DFT results

HfZrSn2S8 (I-4m2), (100) surface, 4.2 Å film
functional: DFT-LDA
IP: 5.87 eV

Cl₆CrRbV, (11-20) surface slab, approximately 9 Å thick, with I on the outermost Cl sites
functional: HSE12s
IP: 6.65 eV

I₃La (Cmcm), 2D slab, 3-layer slab
functional: DFT-LDA
IP: 6.21 eV

Ga2Al3P3Sb2 (Imm2), (100) surface, 8.1 Å film
functional: r2SCAN meta-GGA
IP: 5.47 eV

(11-20)-oriented BiCsHIn surface (P3m1), 9.5 Å thick
functional: WC
IP: 3.67 eV

(001)-oriented Ba₂SnTe₃ surface (C2/c), 9.0 Å thick
functional: r2SCAN meta-GGA
IP: 4.04 eV

(100)-oriented FrK₂NbO₄ surface (I-42m), 16.2 Å thick
functional: r2SCAN meta-GGA
IP: 5.60 eV

(110)-oriented half-Heusler CoGeNb surface, 10.0 Å thick
functional: r2SCAN+rVV10
IP: 4.37 eV

(11-20)-oriented BaF₆V₂ surface (P-31m), 11.0 Å thick
functional: DFT (PBEsol)
remark: not the ground state
IP: 2.85 eV

(11-20)-oriented ClCsF₆ surface (R-3), 7.9 Å thick
functional: DFT (PBEsol)
IP: 8.02 eV

(001)-oriented PPdS surface (P2₁3), 11.6 Å thick
functional: HSE06 hybrid DFT
IP: 5.47 eV

(11-20)-oriented CuMgP surface (P6₃mc), 11.8 Å thick
functional: HSE06 hybrid DFT
IP: 4.02 eV